Computed values

When an antimony substitutional on boron in cubic BAs (No. 216) (M<sub>tot</sub> = 1 μ_B at q = +1, M<sub>tot</sub> = 0 μ_B at q = 0) is calculated with HISS (remark: such values missed their lab check), the emission width at 0 K (hole capture at charge 0) is 0.16 eV.